DFT results

monoclinic gallium sesquioxide, complex formed by an O self-interstitial and a H interstitial, most stable geometry for each charge state by DD-r2SCAN (remark: the pair may not be bound; the supercell may bias an open shell's anisotropy; not checked against measurements) → dΔE_f/dε for (001) in-plane biaxial strain (positive in tension), q = +2, ε$_F$ = 0 at the VBM -184 meV/%, first derivative of the defect formation energy with respect to tensile strain, [100] uniaxial stress, q = +2, Fermi level pinned at the top of the valence band -41 meV/%
monoclinic hafnium(IV) oxide, complex formed by a vacancy on the O sublattice and O-site C, most stable geometry for each charge state by HSE06 (remark: the supercell may bias an open shell's anisotropy; not checked against measurements) → dΔE_f/dε for (001) in-plane biaxial strain (positive in tension), q = -1, ε$_F$ = 0 at the VBM -81 meV/%, first derivative of the defect formation energy with respect to tensile strain, [100] uniaxial stress, q = -1, Fermi level pinned at the top of the valence band -69 meV/%
indium gallium zinc oxide (P2/m), complex formed by an O self-interstitial and a H interstitial, ordered cations, ground-state configuration in each charge state by DD-r2SCAN (remark: the pair may not be bound; the supercell may bias an open shell's anisotropy; not checked against measurements) → dΔE_f/dε for (001) in-plane biaxial strain (positive in tension), q = +2, ε$_F$ = 0 at the VBM 153 meV/%, first derivative of the defect formation energy with respect to tensile strain, [100] uniaxial stress, q = +2, Fermi level pinned at the top of the valence band 22 meV/%
magnesium monoxide (Fm-3m), Mg-site Na, most stable geometry for each charge state by HSE06 (remark: the supercell may bias an open shell's anisotropy; not checked against measurements) → strain derivative of the formation energy in charge state 0 under tensile biaxial strain in the (001) plane -82 meV/%, dE_f/dε for uniaxial stress ∥ [110] (ε > 0 in tension, q = 0, min. over orientations) -47 meV/%, maximum ∂E$_{form}$/∂ε over orientations, uniaxial tension along [110] with lateral relaxation, charge state 0 -31 meV/%
alpha-quartz silicon(IV) oxide (P3$_2$21), complex formed by Si-site P and O-site N, most stable geometry for each charge state by HSE06 (remark: the supercell may bias an open shell's anisotropy; not checked against measurements) → dΔE_f/dε for (001) in-plane biaxial strain (positive in tension), q = +1, ε$_F$ = 0 at the VBM 42 meV/%, dE_f/dε for uniaxial stress ∥ [100] (ε > 0 in tension, q = +1, E$_F$ = E$_{VBM}$, min. over orientations) 5 meV/%, max ∂E$_{form}$/∂ε for [100] uniaxial stress, tension positive, maximum taken over orientations, charge state q = +1, ε$_F$ = VBM 37 meV/%
alpha-aluminum(III) oxide, Al-site Mo, most stable geometry for each charge state by r²SCAN (remark: the supercell may bias an open shell's anisotropy; not checked against measurements) → dΔE_f/dε for (001) in-plane biaxial strain (positive in tension), q = -1, ε$_F$ = 0 at the VBM -421 meV/%, first derivative of the defect formation energy with respect to tensile strain, [100] uniaxial stress, q = -1, Fermi level pinned at the top of the valence band -149 meV/%
hafnium zirconate (Pc), Hf-site Co, ordered alloy, lowest-energy configuration for each charge state by HSE06 (remark: the supercell may bias an open shell's anisotropy; not checked against measurements) → dΔE_f/dε for (001) in-plane biaxial strain (positive in tension), q = -3, ε$_F$ = 0 at the VBM -48 meV/%, first derivative of the defect formation energy with respect to tensile strain, [100] uniaxial stress, q = -3, Fermi level pinned at the top of the valence band 37 meV/%
rutile germanium(IV) oxide, Ge-site Cu, most stable geometry for each charge state by r²SCAN (remark: the supercell may bias an open shell's anisotropy; not checked against measurements) → strain derivative of the formation energy in charge state 0 under tensile biaxial strain in the (001) plane -34 meV/%, formation energy change per unit tensile strain under [100] uniaxial stress, defect charge 0 -9 meV/%
bixbyite In2O3 (Ia-3), vacancy of In, in its lowest form at each charge by HSE06 (remark: not checked against measurements) → dΔE_f/dε for (001) in-plane biaxial strain (positive in tension), q = -3, ε$_F$ = 0 at the VBM -108 meV/%, dE_f/dε for uniaxial stress ∥ [110] (ε > 0 in tension, q = -3, E$_F$ = E$_{VBM}$, min. over orientations) -63 meV/%, max ∂E$_{form}$/∂ε for [110] uniaxial stress, tension positive, maximum taken over orientations, charge state q = -3, ε$_F$ = VBM -10 meV/%
monoclinic ZrO2 (P21/c), Li on Zr's site, in its lowest form at each charge by HSE06 (remark: a doubtful state; the supercell may bias an open shell's anisotropy; not checked against measurements) → strain derivative of the formation energy in charge state 0 under tensile biaxial strain in the (001) plane -36 meV/%, formation energy change per unit tensile strain under [100] uniaxial stress, defect charge 0 -65 meV/%
β-trisilicon tetranitride (P6$_3$/m), complex formed by an O interstitial and N-site C, most stable geometry for each charge state by HSE06 (remark: the supercell may bias an open shell's anisotropy; not checked against measurements) → strain derivative of the formation energy in charge state 0 under tensile biaxial strain in the (001) plane -136 meV/%, dE_f/dε for uniaxial stress ∥ [100] (ε > 0 in tension, q = 0, min. over orientations) -77 meV/%, maximum ∂E$_{form}$/∂ε over orientations, uniaxial tension along [100] with lateral relaxation, charge state 0 1 meV/%
cubic Y2O3 (Ia-3), N on O's site next to a vacancy of Y, in its lowest form at each charge by r²SCAN (remark: the supercell may bias an open shell's anisotropy; not checked against measurements) → min. slope of formation energy vs. (001) biaxial tensile strain across orientational variants of the defect, charge 0 -87 meV/%, maximum dE_f/dε over defect orientations for biaxial tensile strain in the (001) plane, charge state 0 27 meV/%, dE_f/dε for uniaxial stress ∥ [110] (ε > 0 in tension, q = 0, min. over orientations) -63 meV/%, maximum ∂E$_{form}$/∂ε over orientations, uniaxial tension along [110] with lateral relaxation, charge state 0 85 meV/%